K2RbIrH6 in Fm-3m, #225 | r2SCAN | ε$_s$ 7.8
InAuTi in F-43m, biaxially strained by +2% in the (001) plane | PBEsol on HSE06 bands + SOC | electron mobility averaged over all directions at room temperature 250.3 cm² V⁻¹ s⁻¹ | electron mobility μ$_n$ (avg. in strained plane, T = 300 K) 301.6 cm² V⁻¹ s⁻¹ | mobility of electrons along the normal to the strained plane at room temperature 147.8 cm² V⁻¹ s⁻¹ | isotropically averaged hole mobility (T = 300 K) 57.67 cm² V⁻¹ s⁻¹ | in-plane averaged hole mobility μ$_h$ (strained plane, T = 300 K) 52.26 cm² V⁻¹ s⁻¹ | hole mobility perpendicular to the strained plane at room temperature 68.49 cm² V⁻¹ s⁻¹
Zn$_4$Mg$_2$S$_3$Se$_3$ in P2/m, with the lattice vectors of Mg$_2$Cd$_4$S$_3$Se$_3$ | HSE06 | theoretical energy band gap 1.03 eV
NbHfSi$_2$C$_4$ in P3m1, biaxially strained by -2.25% in the (0001) plane | HSE06 | density of states N(E) averaged over approximately E$_F$ ± 0.2 eV 0.356 states/eV per atom | E(ε) − E(0) 15.18 meV atom⁻¹ | mean in-plane stress σ$_∥$ (positive = tensile) -8.981 GPa
Ga2AlNP2 in I-4m2 | PBEsol (remark: doubtful) | average ε$_∞$ 10.08 | orientationally averaged refractive index in the long-wavelength limit 3.176
InTe (indium monotelluride) in Fm-3m | HSE06 (remark: doubtful: the k-mesh, or the interpolation on it, may be too coarse) | density of states N(E) averaged over approximately E$_F$ ± 0.2 eV 0.459 states/eV per atom | average electron speed at the Fermi level 9.845 10⁵ m/s
ZnHg$_2$SeTe$_2$ in Imm2 | r2SCAN | volume per atom 31.0 Å3/atom
W$_4$Ta in R-3m, +2% biaxial strain in (11-20), no Poisson relaxation | PBEsol (remark: without LO-TO splitting) | ω$_{max}$(Γ) 191 cm⁻¹
SrMg2Sb2O8 in R-3 | MACE-MPA-0 (machine-learned potential) | VRH shear modulus G 23.92 GPa | Hill-averaged Young's modulus 59.96 GPa | elastic constant C$_{11}$ 143.7 GPa | elastic constant C$_{12}$ 65.48 GPa | elastic constant C$_{13}$ 19.25 GPa | elastic constant C$_{33}$ 23.50 GPa
Sr$_4$Te$_3$ in R-3m, uniaxial strain ε = -1% along [11-20] | PBEsol | E(ε) − E(0) 0.446 meV atom⁻¹ | σ (uniaxial, tension positive) -0.363 GPa
AgF3 in P6322 | PBEsol (remark: without LO-TO splitting) | ω$_{max}$(Γ) 502 cm⁻¹
Al$_3$InTeSe$_3$ in Cm | PET-OMat-S+D3(BJ) (machine-learned potential) | volume per atom 27.2 Å3/atom
AlBNAs in Pmm2 | HSE06 | density of states N(E) averaged over approximately E$_F$ ± 0.2 eV 0.174 states/eV per atom | average electron speed at the Fermi level 8.953 10⁵ m/s | VRH shear modulus G 68.46 GPa | Hill-averaged Young's modulus 177.0 GPa | Poisson's ratio (Hill) 0.293 | longitudinal sound velocity v$_l$ (polycrystalline) 7.320 km s⁻¹
InPdRuMg in F-43m, biaxially strained by -0.8% in the (111) plane | r2SCAN | volume per atom 15.8 Å3/atom
YBa in Pmmn | r2SCAN | volume per atom 42.5 Å3/atom
Ge$_5$SSe$_2$Te$_2$ in R-3m | HSE06 | theoretical E$_g$ (direct) 0.433 eV
Sr2Ag2SiGe in P4mm | mBEEF | volume per atom 24.8 Å3/atom
FeGeO$_3$ (iron metagermanate) in Pmma | HSE06 (remark: doubtful: it includes the strain energy of another functional's geometry) | ΔE$_f$ -1.61 eV/atom
CoAuBi3 in P21/m | r2SCAN | avg. NN distance at the Co site (9 neighbors) 2.699 Å
Zn$_7$MgS$_6$Se$_2$ in P3m1 | DD-RSH-CAM | theoretical E$_g$ (direct) 3.452 eV
WMo$_3$O$_8$ in Pm-3m | PBEsol (remark: doubtful: the cells may be in different spin or electronic states, so their differences needn't come from the stated change) | theoretical energy band gap 0.00 eV
TiAl$_3$ (titanium trialuminide) in P4/mmm | r2SCAN | density of states N(E) averaged over approximately E$_F$ ± 0.2 eV 0.708 states/eV per atom | average electron speed at the Fermi level 4.108 10⁵ m/s | unscreened plasma energy averaged over polarisation directions 5.265 eV | Drude ħω_p (ab-plane component) 5.183 eV | intraband plasma frequency ω$_p$ (E ∥ c) 5.426 eV | ρ$_{0λ}$ averaged over transport directions 9.592 10⁻¹⁶ Ω m²
TaNb$_2$HfN$_4$ in P3m1 | LDA | density of states N(E) averaged over approximately E$_F$ ± 0.2 eV 0.180 states/eV per atom
Zr$_2$S$_3$Se in P-3m1 | MACE-MPA-0+D3(BJ) (machine-learned potential) | VRH shear modulus G 23.65 GPa | Hill-averaged Young's modulus 59.20 GPa | elastic constant C$_{11}$ 141.6 GPa | elastic constant C$_{12}$ 27.79 GPa | elastic constant C$_{13}$ 11.94 GPa | elastic constant C$_{33}$ 39.73 GPa